1. an extra Mg atom in densified amorphous SiO2, charge +2, mean over cells: HSE06 on r²SCAN geometries (remark: not checked against measurements; the glass is a bond-switching model) overall barrier to travel 10 Å from the most stable position 1.25 eV
2. amorphous SiO2 with one added Pb atom, charge: +1, configurational average over supercells: r2SCAN (remark: this method missed its lab check; a learned potential made the glass) overall barrier to travel 10 Å from the most stable position 0.92 eV
3. amorphous MgAl2O4 with one added Cu atom, charge: +1, configurational average over supercells: r2SCAN (remark: not checked against measurements; a learned potential made the glass) overall barrier to travel 10 Å from the most stable position 1.72 eV
4. amorphous Si4O5N2 with one added Na atom, charge: 0, configurational average over supercells: HSE06 on r²SCAN geometries (remark: not checked against measurements; a learned potential made the glass; charge or spin leaves the guest in some cells) overall barrier to travel 10 Å from the most stable position 1.40 eV
5. an extra Mo atom in phosphosilicate glass with one P to eight Si, charge +1, mean over cells: PBEsol on r²SCAN geometries (remark: not checked against measurements; the glass is a bond-switching model; a lower path may be missing) overall barrier to travel 10 Å from the most stable position 2.22 eV
6. extra lanthanum atom in amorphous SiO2 with an OH content of one group per six Si atoms, charge: +1, configurational average over supercells: DD-PBE0 on r²SCAN geometries (remark: not checked against measurements; the glass is a bond-switching model; a saddle is unconfirmed; a lower path may be missing) overall barrier to travel 10 Å from the most stable position 5.45 eV
7. amorphous WO3 with one added Na atom, charge: +1, configurational average over supercells: r2SCAN (remark: not checked against measurements; a learned potential made the glass) overall barrier to travel 10 Å from the most stable position 0.72 eV
8. amorphous Si4O5N2 with one added Ru atom, charge: +1, configurational average over supercells: r²SCAN+rVV10 on r²SCAN geometries (remark: not checked against measurements; a learned potential made the glass) overall barrier to travel 10 Å from the most stable position 2.15 eV
9. interstitial Zn in Si-rich a-SiN:H (13 at.% H), charge: 0, configurational average over supercells: r²SCAN+rVV10 on r²SCAN geometries (remark: not checked against measurements; the glass is a bond-switching model) overall barrier to travel 10 Å from the most stable position 2.34 eV
10. an extra Al atom in organosilicate glass (SiCOH) with CH2 as a quarter of its bridges, charge 0, mean over cells: DD-PBE0 on r²SCAN geometries (remark: not checked against measurements; the glass is a bond-switching model) overall barrier to travel 10 Å from the most stable position 2.53 eV
11. excess Ca atom dissolved in OSG (SiCOH) with 1 methyl : 3 Si, charge: +2, configurational average over supercells: DD-PBE0 on r²SCAN geometries (remark: not checked against measurements; the glass is a bond-switching model) overall barrier to travel 10 Å from the most stable position 1.33 eV
12. an extra Ga atom in hydrogenated amorphous carbon (a-C:H) with 36% H, charge 0, mean over cells: r2SCAN (remark: not checked against measurements; the glass is a bond-switching model; charge or spin leaves the guest in some cells; a lower path may be missing) overall barrier to travel 10 Å from the most stable position 2.48 eV